## gas-phase dissociative ionization e⁻ + FeCp(OH) → FeCp + OH⁺ + 2 e⁻
PBE0-D3(BJ)//ωB97X-D3(BJ) results
remark: not checked against measurements; a ground state's spin is unsure
thermodynamic energy threshold E$_{thr}$ at 0 K: 17.33 eV

## gas-phase reaction CoCp2 → Co + [CH]1[CH][CH][CH]([CH]2[CH][CH][CH][CH]2)[CH]1
RPBE//PBE0-D3(BJ) results
remark: the same calculation in ωB97M-V missed its lab check on main-group barriers; the saddle lies below the separated products; a ground state's spin is unsure; a bond opens before this saddle, over an unknown barrier; the products need a change of spin
single-step activation enthalpy at 298 K: 256.5 kJ/mol

## the aqueous cleavage of the Si-N bond of Si(NH2)2F-NHSiH3 (a cluster model of silicon nitride) by HO2⁻ (keeping its O-O bond), 3 further explicit waters, etchant at 1 mol/L, associative path
LC-ωPBE-D3(BJ)/SMD//B3LYP-D4 results
remark: this method missed its lab check
ΔG(separated reactants → reactant complex) at 25 °C: 13.8 kJ/mol
free energy of the Si–O bond-forming transition state TS1 relative to the isolated reactants at 25 °C: 32.5 kJ/mol
free-energy difference at 25 °C (first intermediate, an adduct, minus separated reactants): -4.4 kJ/mol
Gibbs free energy of the second intermediate (adduct) relative to the separated reactants at 25 °C: 27.9 kJ/mol
free energy of the third transition state (Si-N bond breaking) with respect to the isolated reactants at 25 °C: 42.2 kJ/mol
G(product complex) − G(separated reactants) at 25 °C: -21.9 kJ/mol

## an isolated pair of neutral Mg and Br atoms, lowest electronic state found, classical scattering by the repulsive part of the potential, by centre-of-mass energy
scalar-relativistic CCSD(T) results
remark: not checked against measurements; the basis may hold a barely bound electron too tightly
momentum-transfer cross section at 300 eV: 1.88 Å²
momentum-transfer cross section at 1000 eV: 0.932 Å²
momentum-transfer cross section at 3000 eV: 0.423 Å²

## amorphous In-Ga-Zn oxide (In:Ga:Zn = 2:1:2), Zn atom (bonded to 4 O and 1 H; to 4 O without the defect; 1.75 Å from the defect) at interstitial H (charge -1; as H on metal; nearest metals Zn at 1.6 Å, Zn at 1.7 Å, Ga at 2.8 Å, Zn at 3.3 Å and Ga at 3.3 Å)
HSE06 on r²SCAN geometries results
remark: such values missed their lab check; a learned potential made the glass; usually not the lowest form at this charge
QCC C_Q for Zn-67: 21.9 MHz

## gas-phase EI fragmentation pathway CoH(CO)$_3$ + e⁻ → [CoH(CO)$_2$]⁺ + CO + 2e⁻
B2GP-PLYP-D3(BJ)//ωB97X-D3(BJ) results
remark: not checked against measurements; spin-contaminated
thermodynamic energy threshold E$_{thr}$ at 0 K: 10.19 eV

## non-crystalline InGaZnO$_4$, Zn atom (bonded to 4 O; 2.10 Å from the defect) at interstitial H (charge -1; as a hydroxyl; nearest metals Zn at 2.1 Å, Ga at 2.4 Å, In at 2.5 Å, Zn at 2.6 Å and Zn at 2.7 Å)
r2SCAN results
remark: such values missed their lab check; a learned potential made the glass; metals trap two of the electrons, and in HSE06 such forms are almost never as stable as charge +1; includes a lasting rearrangement of the glass
QCC C_Q for Zn-67: 20.9 MHz
η (EFG): 0.45

## polar orthorhombic (Pca21) HfO2 with La on 3.12% of the cation sites and Ta on 3.12% of the cation sites, stress-free, one quasi-random Hf30LaTaO64 cell, uniform polarization reversal with oxygen crossing the cation planes, through Pbcm
PBEsol results
remark: the same calculation in r2SCAN+rVV10 missed its lab check; real films switch at far lower fields
homogeneous-switching coercive field from the path's steepest slope, forward: 18.6 MV/cm
intrinsic coercive field for backward switching, from the steepest slope of the energy path: 19.8 MV/cm

## amorphous HfO2 with 6.7 OH per nm², (tert-butyl)phosphine adsorbed, 1.19 nm² cell
optB88-vdW//r²SCAN+rVV10 results
remark: not checked against measurements; one patch of a glass that a learned potential made
non-dissociative adsorption energy (negative if bound): -1.08 eV

## Mo$_2$N(001) slab (β phase, Mo/N termination) with NH$_2$NH adsorbed
r²SCAN+rVV10//rev-vdW-DF2 results
remark: the same calculation in rev-vdW-DF2 missed its lab check
formation energy (reference species: NH$_3$(g), H$_2$(g)): -0.03 eV

## AlN (aluminium nitride), H at an interstitial site paired with a vacant N site, charge +1, spin 1/2, about C1 symmetry, nucleus: N with 4 Al at 1.85 to 1.90 Å, 1.85 Å from the atom with the most spin, mean of 2 alike
HSE06 results
remark: this charge is never the stable one
¹⁴N A-tensor eigenvalue of smallest magnitude: 12.4 MHz
principal component of A(¹⁴N) with the second-largest magnitude: 12.5 MHz
largest-magnitude principal component of the nitrogen-14 hyperfine interaction: 18.2 MHz
core spin-polarisation contribution to the ¹⁴N Fermi contact term: -1.57 MHz

## the gas-phase dissociation InH(NEtMe)⁻ → InH⁻ + NEtMe
ωB97M-V//ωB97X-D3(BJ) results
remark: not checked against measurements
ΔE of dissociation at 0 K: 2.44 eV